compound; symmetry; case; method; remark; result
amorphous In-Ga-Zn oxide (In:Ga:Zn = 3:1:1); -; "O atom (bonded to 2 In, 1 Ga and 1 Zn; 3.16 Å from the defect) at an O vacancy (charge +2; the missing O was bonded to 2 In and 2 Zn; nearest metals Zn at 2.2 Å, In at 2.5 Å, Zn at 2.6 Å, In at 2.7 Å and Zn at 3.6 Å)"; LAK on r²SCAN geometries; "such values missed their lab check; a learned potential made the glass"; ¹⁷O quadrupole coupling C_Q (eQV_zz/h) 2.67 MHz
InMe3 adsorbed on AlN(0001), with OH on three in four of the top Al atoms and H2O on the rest; -; adsorbed without dissociation, 1.00/nm²; ωB97M-V//r²SCAN+rVV10; "not checked against measurements; the slab has an unscreened polarization field; the surface is metastable, as it has a lower form; a bond of the surface opens"; adsorption energy, defined as E(adsorbate/surface) − E(surface) − E(free adsorbate) -0.98 eV
beta-Si3N4; P63/m; Hf on Si's site next to a vacancy of N, charge 0, spin 1/2, on the N site with 3 Si at a mean 1.73 Å, about Cs symmetry, nucleus: N with 2 Si at 1.71 Å and 1 Hf at 2.07 Å, 2.07 Å from the atom with the most spin; PBEsol on HSE06 geometries; -; "¹⁴N Fermi contact hyperfine constant 0.14 MHz; ¹⁴N anisotropic hyperfine constant b (A∥ = a + 2b) 2.52 MHz; Voronoi spin population of the atom 0.057 electrons"
monoclinic HfO2; P21/c; Al on Hf's site next to Y on Hf's site, charge -1, spin 1/2, about C1 symmetry; PBEsol on HSE06 geometries; this charge is never the stable one; "total net spin on aluminum atoms 0.00 electrons; total net spin on hafnium atoms -0.01 electrons; total net spin on oxygen atoms 1.01 electrons; total net spin on yttrium atoms 0.01 electrons"
α-quartz SiO₂(0001) slab carrying 9.7 geminal silanols per nm², onto which 2.8 HF per nm² were placed; -; one impact of a neutral 25 eV Ar atom, incident along the normal, on a line that passes 1.49 Å from H 2.4 Å above the top and 1.65 Å from O 1.6 Å above the top, slab at 0 K, depths below the host's highest atom, negative above it; r²SCAN molecular dynamics; "the total energy wasn't well conserved; one trajectory, not a mean"; "potential energy change at 38.4 fs 9.17 eV; potential energy change at 39.9 fs 9.71 eV; potential energy change at 81.2 fs 15.17 eV; potential energy change at 158.7 fs 12.98 eV; potential energy change at 250.9 fs 9.11 eV; potential energy change at 304.8 fs 8.73 eV"
Mg₃CdTe₄; P-43m, cubic; substitutional Fe on the Cd site, chemically ordered alloy, elemental reservoirs (Δμ_i = 0 for all species); HSE06 hybrid DFT; "a hybrid suits this metal reservoir poorly; not checked against measurements"; "formation energy for E_F in the middle of the band gap 0.46 eV; preferred defect charge q with the electron chemical potential at mid-gap 0.00 e; charge-state +1 formation energy (E_F at the VB maximum) 0.25 eV; charge-state 0 formation energy (E_F at the VB maximum) 0.46 eV; charge-state -1 formation energy (E_F at the VB maximum) 3.05 eV"
amorphous In-Ga-O with In:Ga = 3:1; -; "O atom (bonded to 4 In; 3.46 Å from the defect) at an O vacancy holding one H (charge +1; as H on metal; the missing O was bonded to 4 In; nearest metals In at 1.9 Å, In at 2.3 Å, In at 2.6 Å, In at 2.8 Å and In at 3.3 Å)"; LAK on r²SCAN geometries; "such values missed their lab check; a learned potential made the glass"; ¹⁷O quadrupole coupling C_Q (eQV_zz/h) 2.45 MHz
ZrO₂(-111) (monoclinic, clean surface); -; C atom (bonded to 3 H and C) of intact adsorbed EtCOOH, adsorption density 0.75 nm⁻²; PBEsol ΔSCF on r²SCAN+rVV10 geometries; "its lab check passed, but had no case like this; at best metastable, as a reacted form is lower; a bond of the surface opens"; C 1s binding energy (referenced to the vacuum level of the adsorbate-free surface, calibrated to one measured line) 289.76 eV
6-atom Mn nucleus on an Ag(111) substrate; -; without surface reaction; DFT (PBEsol); the same calculation in r2SCAN+rVV10 missed its lab check; heaped or upright form energy, taken relative to the flat-lying form 0.04 eV
4H-carborundum; -; pair made of substitutional S on the C site and an interstitial O atom, 4H polytype, charge +1, spin 1/2, on the quasi-cubic site of C, about C1 symmetry, nucleus: Si with 1 O at 1.78 Å and 4 C at 1.90 to 1.95 Å, 1.9 Å from the atom with the most spin; HSE06 hybrid DFT; "this charge is never the stable one; the isotropic part lacks core polarization"; "²⁹Si A-tensor principal component of least magnitude 17.6 MHz; ²⁹Si A-tensor principal component of second-largest magnitude 18.9 MHz; ²⁹Si A-tensor eigenvalue of greatest magnitude 19.6 MHz"
gaseous AlH2(OtBu); -; name: (tert-butoxo)dihydridoaluminium; binary-encounter-Bethe (BEB) theory on G0W0 levels//ωB97X-D3(BJ); not checked against measurements; electron energy at the peak of the ionisation cross section 73 eV
gaseous ZnMe(CH2Ph); -; name: (benzyl)(methyl)zinc; binary-encounter-Bethe (BEB) theory on G0W0 levels//ωB97X-D3(BJ); not checked against measurements; "total cross section for ionization by electron impact at 70 eV 23.4 Å²; total cross section for ionization by electron impact at 100 eV 22.8 Å²; total cross section for ionization by electron impact at 200 eV 18.4 Å²; total cross section for ionization by electron impact at 500 eV 11.2 Å²; total cross section for ionization by electron impact at 1000 eV 6.90 Å²"
indium monoarsenide; F-43m, cubic; under uniaxial strain perpendicular to (100), in-plane lattice parameters fixed; r2SCAN meta-GGA; -; "strain energy at 36% tensile strain 654.2 meV per atom; strain energy at 39% tensile strain 736.6 meV per atom; strain energy at 42% tensile strain 818.6 meV per atom; strain energy at 45% tensile strain 899.7 meV per atom"
gallium mononitride; -; pair made of substitutional As on the N site and substitutional Mn on the Ga site, charge +2, spin 1, about C3v symmetry, nucleus: Ga with 3 N at 1.92 Å and 1 As at 2.32 Å, 3.8 Å from the atom with the most spin, mean of 3 alike; r²SCAN on HSE06 geometries; -; "nuclear quadrupole coupling constant (NQCC) of gallium-69 23.1 MHz; Voronoi spin population of the atom 0.007 electrons"
rutile (titanium(IV) oxide); -; pair made of substitutional Al on the Ti site and an interstitial H atom, charge +1, spin 1/2, about C1 symmetry, nucleus: Al with 6 O at 1.87 to 1.96 Å, part of the defect, 1.94 Å from the atom with the most spin; r²SCAN on HSE06 geometries; the isotropic part lacks core polarization; "²⁷Al Fermi contact coupling A_iso -19.4 MHz; ²⁷Al anisotropic hyperfine constant b (A∥ = a + 2b) 0.86 MHz"
a-Al₂O₃ (7.2 OH/nm²); -; "O atom (bonded to H and P; accepting an H bond from O, donating an H bond to O) of intact adsorbed BuPO3H2, adsorption density 0.45 nm⁻²"; PBEsol ΔSCF on r²SCAN+rVV10 geometries; "not checked against measurements; one small patch, and a learned potential made the glass; the surface is metastable, as it has a lower form"; core-level O 1s binding-energy shift (relative to O bonded to H and P in gaseous BuPO3H2) -1.09 eV